DFT results

Within one-shot HSE06 on r²SCAN+rVV10 orbitals and geometries, a polar o-phase (Pca21) Hf0.5Zr0.5O2 (100) film with 6 layers of metal ions and vacuum on both sides (polar axis c, Hf and Zr in alternate planes, 1×2 cell, bare, doped with 2 Gd for Hf and 1 O vacancy per 51 Å² cell, dopants in the outermost cation layer at the face with the lower vacuum level before doping) (remark: the same calculation in r2SCAN+rVV10 missed its lab check; the doped film is only metastable; the doped film is only metastable with the dopants in the middle) is found to have an E_seg vs. mid-film position (negative = favourable) of -0.486 eV per Gd.
A surface Ga atom (bonded to 4 O, and to Cl of the adsorbate; 2.0 Å below the adsorbate-free surface's top heavy atom) beside intact adsorbed AlCl3 on amorphous InGaZnO4 with a surface OH density of 6.9 nm⁻² (coverage = 0.86/nm2) was studied in r²SCAN ΔSCF on r²SCAN+rVV10 geometries (remark: its lab check passed, but had no case like this; one small patch, and a learned potential made the glass; the surface is metastable, as it has a lower form; a bond of the surface opens), where its binding energy offset of the gallium 2p3/2 photoemission peak from the substrate's own peak equals 1.03 eV, its Ga 2p3/2 BE shift from the substrate line (initial-state part only) equals 0.84 eV and its final-state contribution to the Ga 2p3/2 core-level shift relative to the substrate peak equals 0.19 eV.